First-principles data

[DFT (r2SCAN)] orthorhombic WIr2 (Cmcm): B0 = 370 GPa
[DFT (r2SCAN)] tetragonal NaMg7V2O9F (P4/mmm): D_calc = 3.93 g/cm³, decomposition energy ΔEd (compound minus competing phases) = 52 meV/atom, cohesive energy = 5.22 eV atom⁻¹
[r2SCAN+rVV10] Li2MgCd4SiTe8 (I-4m2): modulus of rigidity (G) = 11 GPa, Young's modulus (Y) = 31 GPa
[r2SCAN+rVV10, from the Fermi surface] KSb2O4 (Fd-3m): average unscreened plasma frequency = 0.50 eV
[rev-vdW-DF2] rhombohedral CdZnS2 (R3m): computed band gap = 1.2 eV
[DFT (r2SCAN)] tetragonal Ta2NbRe2 (I4/mmm): formation enthalpy = -0.4 eV atom⁻¹
[DFT (r2SCAN)] hexagonal BiNb3S6 (P6322), temperature: 300 (remark: without scattering by electrons): maximum directional lattice thermal conductivity at 300 K from the Boltzmann transport equation with r2SCAN = 8.76 W m-1 K-1, isotope-pure κph at T = 300 K, averaged over directions (BTE, r2SCAN) = 7.05 W m-1 K-1, a-axis lattice thermal conductivity at 300 K (r2SCAN, phonon BTE) = 8.76 W m-1 K-1, κ_lat,b (300 K, BTE, r2SCAN) = 8.76 W m-1 K-1, κL along c at 300 K (r2SCAN-BTE) = 3.51 W m-1 K-1
[hybrid DFT (HSE06)] orthorhombic ScSbSe3 (Pnma): average volume per atom = 27 A^3/atom
[DFT (r2SCAN)] cubic Ti6PdAs (Pm-3): direction-averaged CLTE at 300 K (full QHA with r2SCAN) = 10.1 ppm/K, proportion of the positive part of the thermal expansion coefficient α at 300 K cancelled by phonons with Grüneisen parameter γ < 0, from the r2SCAN functional = 0.00 %
[Boltzmann equation in the hybrid HSE06] tetragonal sodium aurate (I41/amd): relative coherence contribution to the lattice thermal conductivity at 300 K (BTE, HSE06) = 10.54 %, κL,max/κL,min (HSE06, 300 K) = 1.7, κL along the lowest-κL direction (HSE06, 300 K) = 3.34 W m-1 K-1, mean relative phonon linewidth at 300 K (HSE06) = 4.5 %, average lattice thermal conductivity at 300 K from the Boltzmann transport equation (HSE06) = 4.15 W m-1 K-1
[Boltzmann equation in r2SCAN] LuInN2 (P3m1), temperature: 300: BTE-calculated mean phonon thermal conductivity κph at 300 K using the r²SCAN functional = 19.15 W m-1 K-1, lattice thermal conductivity along the least conductive direction at 300 K (BTE, r2SCAN) = 13.47 W m-1 K-1, r2SCAN Boltzmann-transport lattice thermal conductivity anisotropy (highest/lowest direction) at 300 K = 1.63, average frequency-normalised phonon broadening at 300 K at the r2SCAN level = 1.3 %, fraction of the phonon thermal conductivity carried by interband tunneling at 300 K (r2SCAN BTE) = 0.46 %
[isotropic Eliashberg theory in r2SCAN] hexagonal ScTc2 (P63/mmc): isotropic Eliashberg Tc = 12.4 K